DFT results

| Compound | Case | Method | Remark | Result |
|---|---|---|---|---|
| amorphous In-Ga-Zn oxide (In:Ga:Zn = 1:3:6) | Zn atom (neighbours O at 1.91, 1.98, 2.01 and 2.04 Å; nearest metal Ga at 2.87 Å; 2.41 Å from the defect) at interstitial H (charge +1; as a hydroxyl; nearest metals Zn at 2.4 Å, Zn at 2.4 Å, Zn at 2.5 Å, In at 2.8 Å and Ga at 2.8 Å) | DFT (r2SCAN) | such values missed their lab check; a learned potential made the glass; includes a lasting rearrangement of the glass | C_Q (e²qQ/h) of ⁶⁷Zn -20.9 MHz; η (EFG) 0.71 |
| α-aluminum oxide | Y substitutional on Al neighboring an Y substitutional on Al, charge -1, spin 1/2, about C1 symmetry, nucleus: Y with 7 O at 2.09 to 3.02 Å, part of the defect, 3.25 Å from the atom with the most spin | hybrid DFT (HSE06) | hardly checked against measurements for such a metal; the orbital term is left out, and may be large; the isotropic part lacks core polarization | isotropic hyperfine constant a of yttrium-89 -26.0 MHz; anisotropic ⁸⁹Y hyperfine parameter b (A∥ = a + 2b) -3.23 MHz |